{"compound": "InZn₂NaTe₄", "space_group": "I4̄2m", "method": "r2SCAN+rVV10", "bulk modulus [GPa]": 38}
{"compound": "GaSi₂O₆", "space_group": "P1̄", "method": "r2SCAN+rVV10", "bulk modulus [GPa]": 67}
{"compound": "Ge₅Te₆", "space_group": "P3̄m1", "method": "r2SCAN+rVV10", "bulk modulus [GPa]": 37}
{"compound": "Pd₇Se₂", "space_group": "P2₁/c", "method": "r2SCAN+rVV10", "bulk modulus [GPa]": 155}
{"compound": "Hg₂Mg₃Se₅", "space_group": "I4̄m2", "method": "r2SCAN+rVV10", "bulk modulus [GPa]": 52}
{"compound": "Y2Ni3In5", "space_group": "Cmc21", "method": "r²SCAN", "bulk modulus [GPa]": 91}
{"compound": "In₂Ba₃O₅F₂", "space_group": "I4/mmm", "method": "r²SCAN", "bulk modulus [GPa]": 97}
{"compound": "Ca2Rh3Si5", "space_group": "C2/c", "method": "r²SCAN", "bulk modulus [GPa]": 135}
{"compound": "Ti₃LiO₆", "space_group": "C2/m", "method": "r²SCAN", "bulk modulus [GPa]": 147}
{"compound": "Fe₂CaSi₂", "space_group": "I4/mmm", "method": "r²SCAN", "bulk modulus [GPa]": 93}
{"compound": "Sc2OsPb", "space_group": "P4/mmm", "method": "r²SCAN", "bulk modulus [GPa]": 87}
{"compound": "Ni2PdSi4", "space_group": "C2/m", "method": "r²SCAN", "bulk modulus [GPa]": 168}
{"compound": "CaCu2O4", "space_group": "I41/a", "method": "r²SCAN", "bulk modulus [GPa]": 132}
{"compound": "Hg₃AgY₄", "space_group": "I4/mmm", "method": "PBEsol", "bulk modulus [GPa]": 75}
{"compound": "Pb₃B₂O₆", "space_group": "C2/m", "method": "r2SCAN+rVV10", "bulk modulus [GPa]": 46}
{"compound": "PtCrSbO6", "space_group": "P21", "method": "r2SCAN+U", "bulk modulus [GPa]": 217}
{"compound": "GdBi3Fe4O12", "space_group": "Pm", "method": "r²SCAN", "bulk modulus [GPa]": 181}
{"compound": "SnNb₄C₂", "space_group": "Cmcm", "method": "r²SCAN", "bulk modulus [GPa]": 209}
{"compound": "InCrB₂O₆", "space_group": "R3̄", "method": "r²SCAN", "bulk modulus [GPa]": 193}
{"compound": "Ga₉Co₂Dy₃", "space_group": "Immm", "method": "r²SCAN", "bulk modulus [GPa]": 98}
{"compound": "Ga₅RhTi₆", "space_group": "Immm", "method": "r²SCAN", "bulk modulus [GPa]": 132}
{"compound": "Al₅Cu₂Ac", "space_group": "Immm", "method": "r²SCAN", "bulk modulus [GPa]": 91}
{"compound": "Al₂CuTi₃N", "space_group": "Fd3̄m", "method": "r²SCAN", "bulk modulus [GPa]": 163}
{"compound": "AuPd₈Te₂", "space_group": "C2/m", "method": "r²SCAN", "bulk modulus [GPa]": 118}